compound, symmetry, case, theory, remark, result
polar dissociation of an isolated PtF5 molecule to PtF4⁺ and F⁻ by electron impact, -, -, r2SCAN-D4//ωB97X-D3(BJ), not checked against measurements, thermochemical threshold energy at 0 K 10.33 eV
Na, P6_3/mmc, r2SCAN structure, r2SCAN + Boltzmann transport with a constant relaxation time, this method missed its lab check on Hall coefficients for a constant mean free path, ordinary weak-field Hall coefficient at 295 K (negative if electron-like) (field along a) -2.35 ×10⁻¹⁰ m³/C; ordinary weak-field Hall coefficient at 295 K (negative if electron-like) (field along c) -2.36 ×10⁻¹⁰ m³/C; ordinary weak-field Hall coefficient at 295 K (negative if electron-like) (averaged over directions) -2.35 ×10⁻¹⁰ m³/C